DFT results

- demicheleite-(I) (BiSI) (Pnma), (010) surface, 4.2 Å film: DFT-PBEsol ionisation energy 6.4 eV; vs experimental value: BiSI (Pnma): ionisation energy = 6.1 eV (approximate; BiOI contamination observed on sample surface)
- NaLiLa2Ti4O12 (I4/mmm): HSE03 calculated energy band gap 3.3 eV